{"compound": "monoclinic HfO2", "space_group": "P21/c", "system": "Ca on Hf's site next to a vacancy of O, charge +1, spin 1/2, on the O site with 3 Hf at a mean 2.08 Å, about C1 symmetry, nucleus: O with 3 Hf at 2.04 to 2.19 Å, 2.54 Å from the atom with the most spin", "method": "PBEsol on HSE06 geometries", "remark": "this charge is never the stable one", "isotropic part of the ¹⁷O hyperfine tensor [MHz]": -11.4, "anisotropic ¹⁷O hyperfine coupling constant b (A∥ = a + 2b) [MHz]": -19.8, "electric quadrupole interaction constant eQV_zz/h of O-17 [MHz]": -2.04, "spin density integrated over the atom's Voronoi cell [electrons]": 0.127}